## substitutional Al at the Si site near the interface between SiO2 and the polar faces of 4H-SiC, Si-terminated (0001) 4H-SiC/SiO2 interface 1, site 5.9 Å from it on the 4H-SiC side, bonded to 4 C
HSE06 results
remark: one site in one model; this method missed its lab check
E(0/-1) − E_V in terms of the 4H-SiC valence band edge: 0.55 eV
0/-1 transition level below the CBM of 4H-SiC: 2.58 eV
Fermi level above the amorphous SiO2 VBM at which charge states 0 and -1 have equal formation energy: 2.64 eV
CTL (0/-1) depth below the a-SiO2 CBM: 4.83 eV